[PBEsol] NbMo7 in Im-3m: average DOS within approximately ±0.2 eV of the Fermi level = 0.611 states/eV per atom, Voigt–Reuss–Hill shear modulus = 126.7 GPa, Young's modulus E in the Hill approximation = 328.3 GPa, elastic constant C11 = 489.5 GPa, elastic constant C12 = 157.5 GPa, elastic constant C44 = 105.6 GPa
[optB88-vdW] tetragonal Ti-Zn-Sn compound Ti₃Zn₂Sn in P4/mmm: average DOS within approximately ±0.2 eV of the Fermi level = 0.979 states/eV per atom